HSE06 predicts that BaScAgTe2Se (space group Cmcm) has a calculated bandgap of 1.29 eV.
r2SCAN gives monoclinic digallium tritelluride (space group Cc) an E_form of -0.40 eV atom⁻¹. In the lab, Ga2Te3 (F-43m) shows a formation enthalpy of -199 kJ/mol, or -0.4125 eV/atom (298 K, calorimetry).
PBEsol gives orthorhombic BeS4Zn3 (space group Amm2) a hole effective mass (harmonic mean over directions) of 0.439 m_e, a Hill-averaged shear modulus GH of 39.36 GPa, a Young's modulus (Voigt–Reuss–Hill average) of 101.8 GPa, a ν (Hill average) of 0.294 and a polycrystalline longitudinal elastic wave velocity vl of 5.904 km s⁻¹.
PBEsol gives Hf2Ti2N3 (space group I4/mmm) a bulk modulus B0 of 232 GPa.
r2SCAN gives Sr2SbI (space group R-3m) a Debye characteristic temperature from elastic data of 176.1 K.
PBEsol predicts that orthorhombic InScZr4 (space group Cmmm) has a mean density of states in a window of roughly ±0.2 eV centred on EF of 1.185 states/eV per atom, a Hill-averaged shear modulus GH of 32.66 GPa, a Young's modulus (Voigt–Reuss–Hill average) of 87.19 GPa, a ν (Hill average) of 0.335, a polycrystalline longitudinal elastic wave velocity vl of 4.465 km s⁻¹ and a vt (polycrystal) of 2.225 km s⁻¹.
PET-OMat-S+D3(BJ) (machine-learned potential) gives tetragonal NbO8ScSi2 (space group I-4) a C44 of 82.52 GPa, a ν (Hill average) of 0.304, a polycrystalline longitudinal elastic wave velocity vl of 8.821 km s⁻¹, a vt (polycrystal) of 4.684 km s⁻¹ and a Debye characteristic temperature from elastic data of 734.7 K.
r2SCAN predicts that chalcopyrite BCuSe2 has a V/N of 16.9 Å³/atom.
MS-B86bl predicts that Ba2Zn (space group Amm2) (on the lattice of Ba2Au) has a mean density of states in a window of roughly ±0.2 eV centred on EF of 0.998 states/eV per atom and a ⟨vF⟩ of 2.572 10⁵ m/s.
WC predicts that tetragonal HgTa5 (space group P4/mmm) (on the lattice of Zr5Hg) has a calculated bandgap of 0.00 eV.
HSE06 gives hexagonal Fe3Pb (space group P63/mmc) (remark: without LO-TO splitting) a maximum zone-center phonon frequency (no LO-TO splitting) of 250 cm^-1.
r2SCAN gives monoclinic Al4GaInN3P3 (space group Cm) an effective mass of electrons of 0.26 m_e.
HLE17 gives Cu2CdSiSeSTe2 (space group P1) an effective mass of electrons of 0.16 m_e.
PET-OMAD-S (machine-learned potential) predicts that hexagonal AsAuCa (space group P-6m2) has a lowest zone-center optical phonon frequency (negative if imaginary) of 28.00 cm^-1.
LDA (VWN) predicts that TaF4 (space group I4/mmm) (-3% biaxial strain in the (001) plane) has a calculated bandgap of 0.00 eV.
SevenNet-l3i5 (machine-learned potential) gives monoclinic ordered In0.5Ga0.5As0.25P0.5Sb0.25 (space group P2) (at 2 GPa) a V/N of 25.6 Å³/atom.